We ran GGA-PBEsol on a (110)-oriented MgSc3Zn surface (space group Cmcm) (9.1 Å thick) and found that its surface energy is 1.30 J/m2. We ran PET-MAD-S 1.6 (machine-learned potential) on Al2SeS2 (space group Cc) and found that its shear modulus (Hill average) is 23.21 GPa, its Young's modulus (Hill average) is 56.94 GPa, its highest zone-centre vibration of the computed cell is 498.5 cm⁻¹, its energy of mixing from Al2S3 and Al2Se3 in the Imm2 structure is 4.232 meV/atom, its Poisson's ratio (Hill average) is 0.227 and its longitudinal speed of sound in a polycrystal is 4.811 km/s. We ran r²SCAN on a (11-20)-oriented CoNi3Cu2 surface (space group P3m1) (3.7 Å thick) and found that its density of states within about 0.2 eV of the Fermi level is 0.753 states/eV per atom, its spin polarisation near the Fermi level is -59.81 % and its largest spin moment on one atom is 2.116 μB. When a neutral Cl vacancy in a sheet of CoFCl (36-atom cell) is calculated with WC, the net spin moment of the cell is 35 μB and the largest spin moment on one atom is 2.470 μB.